When Sb on Ga's site in wurtzite GaN (P63mc) (in its lowest form at each charge) is calculated with HSEsol (remark: not checked against measurements), the lowest principal value of the force dipole tensor at defect charge q = +1, Fermi level at the top of the valence band (positive when it dilates the crystal) is 11.9 eV, the second-largest principal value of the elastic dipole tensor Pij at q = +1 with the Fermi level at the valence band edge (positive sign for expansion) is 13.2 eV and the largest eigenvalue of the defect force-dipole tensor at charge +1, with the Fermi level at the valence band edge (positive when the defect expands the lattice) is 13.2 eV.
We ran ωB97M-V//r2SCAN+rVV10 on the reaction ZnCl2(CO)* + 2 H* (on O) → Zn vacancy holding 2 H + ZnCl2(CO)(g) at a top Zn atom (originally bonded to 3 O) on bare wurtzite ZnO(10-10) (1.34 nm² cell) (remark: not checked against measurements; a state may be metastable) and found that its E_des(etch product) is 3.13 eV.
When interstitial B in CuAl2 (I4/mcm) is calculated with PBEsol (remark: not checked against measurements), the ΔEf relative to the most stable B site (Cu-rich limit set by E_f = 0 for a native defect) is 0.00 eV, the ΔEf relative to the most stable B site (Al-rich limit set by E_f = 0 for a native defect) is 0.28 eV and the E_f − E_f,min for B sites at mid-range chemical potentials is 0.00 eV.
When an As vacancy (charge +1; 1.9 Å into the In0.5Ga0.5As from the interface; nearest its centre are In at 2.3 Å, Ga at 2.6 Å and In at 3.1 Å) in a stack of Al2O3 on the cation-terminated (001) face of In0.5Ga0.5As is calculated with PBEsol on HSE06 geometries (remark: atoms' shifts narrowly missed their lab check; one small model of the interface; the alloy is an ordered stand-in), the initial-state O 1s BE with the defect minus that without it, for one atom 3.5 Å from the defect center is -0.21 eV, the initial-state As 3d BE with the defect minus that without it, for one atom 3.8 Å from the defect center is -0.43 eV, the initial-state As 3d BE with the defect minus that without it, for one atom 4.0 Å from the defect center is 0.04 eV, the initial-state As 3d BE with the defect minus that without it, for one atom 4.1 Å from the defect center is 0.22 eV, the defect-induced As 3d core-level binding energy shift (initial-state approximation, mean of 2 atoms at 4.2 Å from the defect centre) is 0.21 eV and the initial-state O 1s BE with the defect minus that without it, for one atom 4.2 Å from the defect center is -0.23 eV.
We ran HSE06 on r2SCAN geometries on an O atom (bonded to 4 In; 2.84 Å from the defect) at interstitial H (charge -1; as H on metal; nearest metals In at 1.8 Å, In at 2.0 Å, In at 2.2 Å, In at 3.0 Å and In at 3.4 Å) in am-In2O3 (remark: such values missed their lab check; a learned potential made the glass; usually not the lowest form at this charge; includes a lasting rearrangement of the glass) and found that its oxygen-17 quadrupolar coupling C_Q is 3.22 MHz.
When the reaction OH* + pyrrole → NC4H4* + H2O on a-HfO2 (6.7 OH/nm²) (1.19 nm² surface unit cell, gas-phase pressure of 10 Pa) is calculated with transition-state theory on ωB97M-V//r2SCAN+rVV10 (remark: r2SCAN+rVV10 missed its lab check on sticking probabilities; an approximate top, which may be no true saddle; one patch of a glass that a learned potential made), the lg(r_net / s⁻¹) per site, competing pathways excluded, T = 150 °C is -2.9, the lg(r_net / s⁻¹) per site, competing pathways excluded, T = 250 °C is -1.6, the lg(r_net / s⁻¹) per site, competing pathways excluded, T = 350 °C is -0.7 and the lg(r_net / s⁻¹) per site, competing pathways excluded, T = 450 °C is -0.1.
When the point defect Zr_Nb in ferroelectric LN (R3c) is calculated with r2SCAN with HSE06 band edges (remark: less sure for a partly filled d or f shell; the host's gap is unsure; this method missed its lab check), the charge-state transition level (3+/-) referenced to the VBM is 1.09 eV and the charge-state transition level (3+/-) under the CBM is 3.94 eV.
We ran PBEsol on rescaled r2SCAN geometries on niobium metal (Im-3m) (remark: not checked against measurements) and found that its bulk Sharvin conductance per unit area in the [1-1-1] direction at 300 K is 1.92 ×10¹⁵ S/m².
When the initial uptake of HfCl4 after the inhibitor (dimethylamino)trimethylsilane (100 Pa; a layer with a one-molecule gap in each cell wherever it stays) on bare Mo(110) versus amorphous SiO2 with 4.1 OH per nm² (precursor at 10 Pa) is calculated with transition-state theory on rev-vdW-DF2//r2SCAN+rVV10 (no better than guessing on published processes) (remark: this method missed its lab check on sticking probabilities; first steps on ideal surfaces, not a film's selectivity; one patch of a glass that a learned potential made; the slab has a lower form; this approach missed its lab check on selectivity; uptake on Mo(110) may be too high; uptake on SiO2 may be too high), the log10 of the Mo(110)/SiO2 uptake rate ratio at 150 °C is 3.1 and the log10 of the Mo(110)/SiO2 uptake rate ratio at 250 °C is 3.4.
When A15 Mo3Ge is calculated with LAK (remark: not checked against measurements), the product of bulk resistivity and electron mean free path, ρ₀λ, for constant mean free path is 9.37 ×10⁻¹⁶ Ω m².
When the dissociation of adsorbed MoOCl4 into adsorbed MoCl4 and O on Cl-precovered Mo(110) (8.0 Cl atoms per nm²) (slab area 1.12 × 10⁻¹⁴ cm² per cell) is calculated with harmonic transition-state theory on optB88-vdW//rev-vdW-DF2 (remark: the same calculation in rev-vdW-DF2 missed its lab check on clean surfaces' barriers; the layer rearranges into a higher form than its reference, and a lower one may exist; any barrier to entering the layer is left out; may be too fast, as any rise to the separated fragments isn't counted), the log10 of the reactive sticking probability at 300 °C, assuming no blocking by the layer is 0.0.
We ran RPBE at r2SCAN's lattice on Si on C's site next to interstitial H in C (Fd-3m) (charge -1, C3v symmetry, local vibrational mode: the highest of 2, mainly a stretch of Si-H) and found that its harmonic wavenumber ν̃ is 2682 cm-1.
We ran r2SCAN-D4//ωB97X-D3(BJ) on the gas-phase dissociative ionization e⁻ + GeMe3(SiH3) → GeMe2(SiH3) + CH3⁺ + 2 e⁻ (remark: not checked against measurements) and found that its thermodynamic energy threshold E_thr at 0 K is 13.17 eV.
When alpha-Al11La3 (r2SCAN-optimized geometry with lattice parameters a < b < c) is calculated with r2SCAN+SOC, the areal ballistic conductance for transport normal to the (111) plane is 0.283 ×10¹⁵ S/m².
We ran HSE06 on r2SCAN+rVV10 geometries on a slab model of the monoclinic ZrO2 (001) surface (P21/c, free-standing, 6 cation layers) (HF coverage of 2 per 27 Å² on each side) (remark: this method missed its lab check; sensitive to the arrangement of H; the k-mesh can miss a band edge) and found that its mean bulk-based ionization potential (IP) of the top and bottom surfaces is 8.11 eV.
We ran r2SCAN+SOC + Boltzmann transport with a constant relaxation time on Li5Tl2 (R-3m) (r2SCAN structure) (remark: the same calculation in r2SCAN missed its lab check on Hall coefficients for a constant mean free path; a component's sign depends on the scattering that is assumed) and found that its low-field ordinary Hall constant at 295 K for a field applied along the a direction (positive if hole-like) is -1.28 ×10⁻¹⁰ m³/C, its ordinary Hall resistivity per unit field ρH/B at 295 K for weak B along c (negative for electron-like conduction) is 1.85 ×10⁻¹⁰ m³/C and its low-field ordinary Hall constant at 295 K, averaged over field directions (positive if hole-like) is -0.236 ×10⁻¹⁰ m³/C.